(001)-oriented tetragonal Y2RuZn surface in No. 123, outermost layer Y, subsurface Ru and, on the other side, outermost layer Zn, subsurface Y
functional: DFT-r2SCAN
mean surface energy: 1.16 J/m²
mean tensile surface stress averaged over directions: 1.5 N/m